First-principles data

transition-state theory on ωB97M-V//r2SCAN+rVV10 run on non-crystalline HfO₂ with 6.7 surface OH groups per square nanometer, reaction [C6H5S]* + HfCp(NMe2)3 → NMe2* + [C6H5S]Hf(C5H5)(NMe2)2 (HfCp(NMe2)3 = (cyclopentadienyl)tris(dimethylamido)hafnium) at a full inhibitor layer of benzenethiol (bound by PhSH + OH* → C6H5S* + H2O; 4.2 per nm²), in-plane cell area 1.19 nm², pressure of the gas 10 Pa (remark: not checked against measurements; a higher saddle may lie on the way; from a constrained structure, not a true saddle; one patch of a glass that a learned potential made; with estimated vibrations) finished: lg(k/s⁻¹) for the reaction starting from the adsorbed state, 250 °C = -21.2
transition-state theory on optB88-vdW//r2SCAN+rVV10 run on amorphous Si₃N₄, surface groups: 4.3 NH₂/nm² + 4.3 NH/nm², reaction [C4H7O2]* + Hf(NMe2)4 → NMe2* + [C4H7O2]Hf(NMe2)3 (Hf(NMe2)4 = tetrakis(dimethylamido)hafnium) at a full inhibitor layer of butanoic acid (bound by nPrCOOH + NH2* → C4H7O2* + NH3; 4.3 per nm²), less one molecule per cell,, in-plane cell area 1.16 nm², pressure of the gas 10 Pa (remark: not checked against measurements; a higher saddle may lie on the way; its edge-sharing tetrahedra may be unusually reactive; one patch of a glass that a learned potential made; the slab has a lower form; with estimated vibrations) finished: lg(k/s⁻¹) for the reaction starting from the adsorbed state, 250 °C = -19.6
transition-state theory on HSE06-D3(BJ)//r2SCAN+rVV10 run on non-crystalline SiO₂ with 4.1 surface OH groups per square nanometer, reaction [C2H3O2]* + HfCl4 → Cl* + [C2H3O2]HfCl3 at a full inhibitor layer of acetic acid (bound by AcOH + OH* → C2H3O2* + H2O; 3.4 per nm²), in-plane cell area 1.45 nm², pressure of the gas 10 Pa (remark: not checked against measurements; an unconfirmed saddle; one patch of a glass that a learned potential made; the slab has a lower form; with estimated vibrations) finished: lg(k/s⁻¹) for the reaction starting from the adsorbed state, 250 °C = -0.1
transition-state theory on optB88-vdW//r2SCAN+rVV10 run on amorphous Si₂N₂O substrate exposing 1.7 NH₂, 3.4 OH and 3.4 NH sites per square nanometer, reaction O-H* + AsH3 → O-AsH2* + H2, in-plane cell area 1.18 nm², pressure of the gas 10 Pa (remark: r2SCAN+rVV10 missed its lab check on sticking probabilities; its edge-sharing tetrahedra may be unusually reactive; one patch of a glass that a learned potential made; the slab has a lower form; with estimated vibrations) finished: lg(k/s⁻¹) for the reaction starting from the adsorbed state, 250 °C = -10.4
transition-state theory on optB88-vdW//r2SCAN+rVV10 run on clean Ru(0001), reaction Ru(dmbd)(CO)3 → Ru(dmbd)(CO)2* + CO* (Ru(dmbd)(CO)3 = tricarbonyl(2,3-dimethylbutadiene)ruthenium) at a full inhibitor layer of acetylacetone (enol) (bound by Hacac → C5H7O2* + ½ H2; 2.5 per nm²), in-plane cell area 1.57 nm², pressure of the gas 10 Pa (remark: not checked against measurements; from a constrained structure, not a true saddle; the inhibitors move aside, over an unknown barrier; the top may be a constrained point on the way into the layer; with estimated vibrations) finished: lg(k/s⁻¹) for the reaction starting from the adsorbed state, 250 °C = -4.8
transition-state theory on optB88-vdW//r2SCAN+rVV10 run on bare Cu(111), reaction [C2H3O2]* + MoCl5 → Cl* + [C2H3O2]MoCl4* at a full inhibitor layer of acetic acid (bound by AcOH → C2H3O2* + ½ H2; 6.7 per nm²), less one molecule per cell,, 1.48 nm² cell, gas at 10 Pa (remark: not checked against measurements; from a constrained structure, not a true saddle; the adsorbed precursor is ionized, so this holds only at about one per cell; the rate leaves out the wait in a deeper state, so may be far too fast; the top may be a constrained point on the way into the layer; with estimated vibrations) finished: lg(k/s⁻¹) for the reaction starting from the adsorbed state, 400 °C = 7.3
transition-state theory on ωB97M-V//r2SCAN+rVV10 run on non-crystalline Al₂O₃ with 7.2 surface OH groups per square nanometer, reaction O-H* + Mo(MeCp)(CO)2(NO) → O-Mo(CO)2(NO)* + MeCpH (Mo(MeCp)(CO)2(NO) = dicarbonyl(methylcyclopentadienyl)(nitrosyl)molybdenum) at a full inhibitor layer of bis(dimethylamino)dimethylsilane (bound by SiMe2(NMe2)2 + H* → SiC4H12N* + C2H7N; 1.8 per nm²), less one molecule per cell,, in-plane cell area 1.11 nm², pressure of the gas 10 Pa (remark: not checked against measurements; one patch of a glass that a learned potential made; the slab has a lower form; with estimated vibrations) finished: lg(k/s⁻¹) for the reaction starting from the adsorbed state, 250 °C = -4.1
transition-state theory on rev-vdW-DF2//r2SCAN+rVV10 run on clean W(110), reaction HfCl4 → HfCl3* + Cl* at a full inhibitor layer of butyltrihydroxysilane (bound by Si(nBu)(OH)3 → SiC4H11O3* + ½ H2; 5.4 per nm²), less one molecule per cell,, in-plane cell area 1.48 nm², pressure of the gas 10 Pa (remark: not checked against measurements; from a constrained structure, not a true saddle; the inhibitors move aside, over an unknown barrier; the reference layer relaxed to a lower form; the top may be a constrained point on the way into the layer; with estimated vibrations) finished: lg(k/s⁻¹) for the reaction starting from the adsorbed state, 250 °C = -10.0